Simulation summary

## Sc2Hf2N3 [C2/m]
DFT-PBEsol results
D(E) averaged from about 0.2 eV below to about 0.2 eV above E_F: 0.295 states/eV per atom
Hill-averaged shear modulus G_H: 133.1 GPa
Young's modulus (Voigt–Reuss–Hill average): 324.1 GPa
Voigt-Reuss-Hill Poisson ratio ν_VRH: 0.217
longitudinal wave velocity of the polycrystalline aggregate: 6.420 km/s
polycrystalline transverse sound velocity: 3.859 km/s